First-principles data

When La<sub>6</sub>P<sub>4</sub>SeS [C2/m] is calculated with BEEF-vdW, the energy of formation is -1.83 eV/atom.
We ran HSE12s on Ti<sub>3</sub>Cu [Fm-3m] and found that its spin polarisation near the Fermi level is 12.71 %, its shear modulus (Hill average) is 49.65 GPa, its Young's modulus (Hill average) is 129.8 GPa, its elastic constant C11 is 145.6 GPa, its elastic constant C12 is 95.42 GPa and its elastic constant C44 is 78.16 GPa.
We ran PBEsol on B2NP [P-4m2] and found that its bulk modulus is 232 GPa.
When CdPbGeO<sub>4</sub> [Pmc2<sub>1</sub>] (-0.8% isotropic strain within the (100) plane) is calculated with HSE06 (remark: doubtful), the calculated band gap is 0.35 eV.
We ran TPSS on ZnPd2Cu [Fm-3m] (remark: doubtful: it includes the strain energy of another functional's geometry) and found that its energy of formation is -0.41 eV/atom.
We ran GFN1-xTB (tight binding) on Al<sub>4</sub>NAs<sub>3</sub> [Amm2] (+3% isotropic strain within the (010) plane) (remark: doubtful: it relaxed to a cell whose proportions differ from the given one's by over 8%) and found that its energy relative to the unstrained cell is 8.491 meV/atom and its mean in-plane stress, positive in tension is 2.281 GPa.
We ran BEEF-vdW on MgNi<sub>3</sub>S<sub>4</sub> [P-43m] and found that its volume is 18.0 Å³/atom.
When Ba<sub>2</sub>Al<sub>4</sub>Si<sub>3</sub>Ge [P-4m2] is calculated with PBEsol (remark: without LO-TO splitting), the top optical phonon is 342 cm-1.